{"compound": "monoclinic SbSe2", "space_group": "C2/m", "system": "-2% biaxial strain in the (001) plane", "method": "MS1", "calculated Eg^dir [eV]": 1.115}
{"compound": "tetragonal MoCuAl2", "space_group": "P4/mmm", "system": "+1.2% biaxial strain in the (100) plane", "method": "rSCAN", "V/N [Å^3/atom]": 14.0}